Calculated properties

Q: What does DFT (r2SCAN) give for Mg2Pd5Au [Pbam]?
A: The formation energy is -0.49 eV/atom.

Task: estimate the DFT (r2SCAN) result for Na2DyYS4 [P2/m].
Answer: formation energy -2.15 eV/atom

Task: estimate the r²SCAN+U+rVV10 result for CsTlCoI4 [P21/m].
Answer: formation energy -0.85 eV/atom

Task: estimate the DFT (r2SCAN) result for Li4InOsO6 [C2].
Answer: formation energy -1.83 eV/atom

Q: What does DFT (r2SCAN) give for CaPt2Si2 [P4/nmm]?
A: The formation energy is -1.01 eV/atom.

Q: What does r²SCAN+rVV10 give for Tl3La3NpS8 [R-3m]?
A: The formation energy is -1.74 eV/atom.

Q: What does DFT (r2SCAN) give for rock-salt ErS?
A: The formation energy is -2.24 eV/atom.

Q: What does DFT (r2SCAN) give for HfRhPt6 [P4/mmm]?
A: The formation energy is -0.55 eV/atom.

Q: What does DFT (r2SCAN) give for BaPdPtAl [R3m]?
A: The formation energy is -0.87 eV/atom.

Experiment gives ZnSiO3 (phase not stated) a formation enthalpy of -294.6 kcal/mol (298 K).
Task: estimate the DFT (r2SCAN) result for ZnSiO3 [Ibam].
Answer: formation energy -2.45 eV/atom

Task: estimate the DFT (r2SCAN) result for Zr2TiNiPd3As4 [Pm].
Answer: formation energy -0.84 eV/atom

Task: estimate the DFT (r2SCAN) result for Ba3Pd6In5 [Immm].
Answer: formation energy -0.65 eV/atom

Task: estimate the r²SCAN+rVV10 result for Na3La2PrTe6 [C2/m].
Answer: formation energy -1.62 eV/atom

Q: What does r²SCAN+rVV10 give for RbPbGaTe3 [Cmcm]?
A: The formation energy is -0.70 eV/atom.

Q: What does r²SCAN+rVV10 give for KCaPrCl6 [P-31c]?
A: The formation energy is -2.63 eV/atom.

Task: estimate the r²SCAN+rVV10 result for CsCeAuSe3 [Cmcm].
Answer: formation energy -1.42 eV/atom

Q: What does r²SCAN+rVV10 give for C10H10F6O [P-1]?
A: The formation energy is -0.62 eV/atom.

Task: estimate the DFT (r2SCAN) result for CoIrSe6 [P-1].
Answer: formation energy -0.21 eV/atom

Q: What does DFT (r2SCAN) give for MgPdAu2 [P4/mmm]?
A: The formation energy is -0.54 eV/atom.

Q: What does DFT (r2SCAN) give for La3PdN [Pnma]?
A: The formation energy is -0.97 eV/atom.

Q: What does DFT (r2SCAN) give for CsZn2(BO3)F2 [R32]?
A: The formation energy is -2.38 eV/atom.

Q: What does DFT (r2SCAN) give for BaMg12 [I4/mmm]?
A: The formation energy is -0.04 eV/atom.

Q: What does r²SCAN+rVV10 give for Cs2BeVS4 [Fddd]?
A: The formation energy is -1.34 eV/atom.

Q: What does DFT (r2SCAN) give for Sc2Au [P-62m]?
A: The formation energy is -0.65 eV/atom.